Computed values

hydrogen-occupied oxygen vacancy (one H) in a-In-Ga-Mg-O, metal atomic ratio In:Ga:Mg = 1:1:1, sample size 12 (sites that can act as electron traps), Fermi level at E_C by HSE06 (remark: a learned potential made the glass; not checked against measurements) -> proportion of sites with a stable charge of +1 83 %, proportion of sites with a stable charge of -1 17 %
H interstitial in amorphous In-Sn-O (In:Sn = 9:1), sample size 18 (sites that can act as electron traps), Fermi level at E_C by DD-PBE0 (remark: a learned potential made the glass; not checked against measurements) -> proportion of sites with a stable charge of +1 100 %